Simulation summary

formula	symmetry	system	functional	remark	result
LaSc3S6	P2_1/m	n-type carriers	HSE06 with spin–orbit coupling	-	thermoelectric power at 600 K and a carrier density of 1e+18 cm⁻³ -541 μV/K; thermoelectric power at 600 K and a carrier density of 1e+19 cm⁻³ -344 μV/K; thermoelectric power at 600 K and a carrier density of 1e+20 cm⁻³ -159 μV/K; thermoelectric power at 600 K and a carrier density of 1e+21 cm⁻³ -32 μV/K
Ba2YGaTe5	Cmc21	electrons	r2SCAN with spin–orbit coupling	The undoped crystal's own electrons and holes change the coefficient by 10 μV/K or more up to 10¹⁸ per cm³ at 600 K and up to 10¹⁹ at 900 K, and the second set's often at heavier doping and lower temperature too. Those values hang on the gap, and on giving electrons and holes the same relaxation time. r2SCAN usually makes a gap too narrow. HSE06 gives these bands a gap of 0.82 eV	thermoelectric power at 900 K and a carrier density of 1e+18 cm⁻³ -231 μV/K; thermoelectric power at 900 K and a carrier density of 1e+19 cm⁻³ -310 μV/K; thermoelectric power at 900 K and a carrier density of 1e+20 cm⁻³ -154 μV/K
PbTm2S4	Pnma	-	r2SCAN	without LO-TO splitting	ω_max(Γ) 340 cm⁻¹
CdZn4Te5	P3m1	-	r2SCAN and r2SCAN+rVV10	signs depend on the cell's orientation	linear EO (Pockels) coefficient r33 -4.71 pm/V; linear EO (Pockels) coefficient r13 1.84 pm/V; linear EO (Pockels) coefficient r51 1.79 pm/V; linear EO (Pockels) coefficient r22 0.01 pm/V
SrZn2Ti2O7	Imm2	-	r2SCAN	-	dν/dP of the highest-wavenumber mode 4.5 cm-1/GPa; γ_i of the highest-frequency mode 0.66; minimum Grüneisen coefficient of vibrational modes with wavenumbers of at least 50 cm-1 0.1; incompressibility 109 GPa
D023 zirconium trialuminide	I4/mmm	-	r2SCAN	-	highest phonon energy ħω_max 46 meV
Er(SeO3)F	P2_1/c	600 K	r2SCAN	-	frequency ω at which the normalized cumulative κ_L reaches 50% 51 cm⁻¹; frequency ω at which the normalized cumulative κ_L reaches 90% 227 cm⁻¹
MgCd3O4	Pmmm	-	r2SCAN	-	mean on-site interatomic force constant (IFC) for Mg 98 N/m; mean on-site interatomic force constant (IFC) for Cd 152 N/m; mean on-site interatomic force constant (IFC) for O 122 N/m
BaPdCr2O8	P-3	-	r2SCAN and HSE06	-	low-frequency dielectric constant 9.5
Sr2SeS	P4/mmm	holes	HSE06 with spin–orbit coupling	-	peak τ-scaled power factor σS²/τ at 600 K under the constraint abs(S) ≥ 100 μV K⁻¹ 20 ×10¹⁰ W/(m K² s)
YHSe	P-6m2	-	r2SCAN	-	max. EO coefficient r_ij 1.34 pm/V; max. electro-optic FOM (n³r) 29.3 pm/V; largest n³r divided by the dielectric constant along the field 2.22 pm/V
V5S8	C2/m	-	r2SCAN+U and PBEsol+U	-	highest polar LO phonon frequency 420 cm⁻¹
Lu3RuO7	Amm2	at 600 K	r2SCAN	-	median free path ℓ of the phonons that carry heat 13 nm; median heat-carrier speed 2.7 km s⁻¹; median heat-carrier lifetime 4.5 ps
BaGaAlTe4	P4/nbm	-	r2SCAN+rVV10	-	formation energy from the elements -1.00 eV/atom
Ba2MgAl2As4	C2/m	-	r2SCAN and r2SCAN+rVV10	-	low-frequency dielectric constant 20.1
AgCuHgGeS4	I-4	-	r2SCAN	may be too low, without LO-TO splitting	upper limit of the phonon spectrum 381 cm⁻¹